Calculated properties

When O₃ adsorbed on Ru(0001) with a precoverage of 2.9 CH₂CHCH₂ nm⁻² (cell cross-section 1.02 nm^2) is calculated with rev-vdW-DF2 (remark: this method missed its lab check on clean surfaces; a stray imaginary mode, so a lower structure may lie near; an adsorbed state may be short-lived; it may split as it lands), the adsorption energy E_ads (negative = bound) is -3.64 eV. When a single Ta adatom at an A step (with a square microfacet) of Ir(111) is calculated with transition-state theory on r2SCAN+rVV10 (remark: this method missed its lab check on barriers), the hopping rate per path along the step edge, at its foot, at 25 °C is 1.6e-05 s⁻¹, the hopping rate per path along the step edge, at its foot, at 100 °C is 0.049 s⁻¹, the hopping rate per path along the step edge, at its foot, at 250 °C is 440 s⁻¹ and the hopping rate per path along the step edge, at its foot, at 400 °C is 69000 s⁻¹.